Compound & Symmetry & Method & Average volume of hafnium atoms by Bader partitioning [Å^3] & Average volume of zirconium atoms by Bader partitioning [Å^3] & Average volume of boron atoms by Bader partitioning [Å^3] \\
\hline
ordered Hf0.5Zr0.5B2 & Pmmm & DFT-r2SCAN & 11.7 & 11.7 & 9.3 \\